- SrBiO3 (R3): r2SCAN with spin–orbit coupling energy separation of the spin-split valence bands 4 meV, conduction-band spin splitting 6 meV, coefficient α of the linear-in-k spin splitting in the conduction band 0.07 eV Å
- KNa2In3Cl6 (C2/m): r2SCAN with spin–orbit coupling energy separation of the spin-split valence bands 0.00 meV, linear-in-k valence-band spin-splitting parameter 0.00 eV Å, conduction-band spin splitting 0.00 meV, coefficient α of the linear-in-k spin splitting in the conduction band 0.00 eV Å
- C7H12N2O2 (P-1): r2SCAN with spin–orbit coupling energy separation of the spin-split valence bands 0.00 meV, linear-in-k valence-band spin-splitting parameter 0.00 eV Å, conduction-band spin splitting 0.00 meV, coefficient α of the linear-in-k spin splitting in the conduction band 0.00 eV Å
- SrHAt (P4/nmm): r2SCAN with spin–orbit coupling energy separation of the spin-split valence bands 0.00 meV, linear-in-k valence-band spin-splitting parameter 0.00 eV Å, conduction-band spin splitting 0.00 meV, coefficient α of the linear-in-k spin splitting in the conduction band 0.00 eV Å
- Zn3Al2SeS5 (R3): r2SCAN with spin–orbit coupling energy separation of the spin-split valence bands 41 meV, conduction-band spin splitting 0.00 meV, coefficient α of the linear-in-k spin splitting in the conduction band 0.10 eV Å
- SrAu2F12 (P-4m2): r2SCAN with spin–orbit coupling energy separation of the spin-split valence bands 0.00 meV, conduction-band spin splitting 0.00 meV
- TlMgBr2Cl (P4/mmm): r2SCAN with spin–orbit coupling energy separation of the spin-split valence bands 0.00 meV, linear-in-k valence-band spin-splitting parameter 0.00 eV Å, conduction-band spin splitting 0.00 meV, coefficient α of the linear-in-k spin splitting in the conduction band 0.00 eV Å
- Pb4AtBr7 (P3m1): r2SCAN with spin–orbit coupling energy separation of the spin-split valence bands 0.00 meV, conduction-band spin splitting 0.00 meV, coefficient α of the linear-in-k spin splitting in the conduction band 0.08 eV Å